Computed values

According to r2SCAN, IrNiCrW in Pmmm, #47 has a permittivity at 633 nm (ε1) of 4.9 and a permittivity at 633 nm (ε2) of 43.
According to r2SCAN+rVV10, Sb3As in R-3m, #166 has a permittivity at 633 nm (ε1) of -43 and a permittivity at 633 nm (ε2) of 10.
According to r2SCAN, PdAl5 in I4/mcm has a permittivity at 633 nm (ε1) of -3.1 and a permittivity at 633 nm (ε2) of 35.
According to r2SCAN, In3AuRh2Mg3 in P-62m, #189 has a permittivity at 633 nm (ε1) of -1.9 and a permittivity at 633 nm (ε2) of 16.
At the r2SCAN level, Pd3RuLa2Ge4 in P-4m2, #115 shows a permittivity at 633 nm (ε1) of -3.6 and a permittivity at 633 nm (ε2) of 17.
According to r2SCAN, InCoLa3 in Pm-3m, #221 has a permittivity at 633 nm (ε1) of -0.32 and a permittivity at 633 nm (ε2) of 17.
At the r2SCAN level, Al5Cu5Ca2 in Pmmm, #47 shows a permittivity at 633 nm (ε1) of -0.66 and a permittivity at 633 nm (ε2) of 19.
According to r2SCAN+rVV10, BaSrPtSi in R3m has a permittivity at 633 nm (ε1) of -6.2 and a permittivity at 633 nm (ε2) of 8.5.